hexagonal Ti3Co2Ga3 [P-62m] by r2SCAN meta-GGA → net magnetic moment 0.00 μB per atom
monoclinic KMg2MoF8 [C2/m] by r²SCAN+U → net magnetic moment 0.25 μB per atom
CaPb2RuO6 [R-3] by r2SCAN meta-GGA → net magnetic moment 0.20 μB per atom
tetragonal BaCoNiP2 [I-4m2] by r2SCAN meta-GGA → net magnetic moment 0.00 μB per atom
trigonal GdCrSO6 [P-31c] by r²SCAN+U → net magnetic moment 0.00 μB per atom
cubic Co3CrS4 [P-43m] by r2SCAN meta-GGA → net magnetic moment 0.00 μB per atom
tetragonal PtAlCrO6 [P4_2nm] by r2SCAN meta-GGA → net magnetic moment 0.11 μB per atom
monoclinic SrLaO2(O2) [Cm] by r2SCAN meta-GGA → net magnetic moment 0.17 μB per atom